Computed values

* amorphous SiO2 with a methylated surface, used as a model of SiOCH, having 2.8 Si-CH3 and 1.4 OH per square nanometer, reaction O-H* + RuCp2 → O-Ru(C5H5)* + CpH (RuCp2 = bis(cyclopentadienyl)ruthenium), surface cell area 1.45 nm², p = 10 Pa: transition-state theory on optB88-vdW//r2SCAN+rVV10 (remark: not checked against measurements; one patch of a glass that a learned potential made; the slab may have a lower form) Arrhenius activation energy for desorption of the gaseous product at 250 °C 1.38 eV, base-10 logarithm of the product desorption rate constant in s⁻¹ at 250 °C 5.3